Computed values

We ran r2SCAN+rVV10 on tetragonal Sr2RhPt3Bi4 in P-4m2 and found that its real part ε1 of the complex permittivity for 633 nm light is -1.7 and its imaginary permittivity ε″ at 633 nm is 13.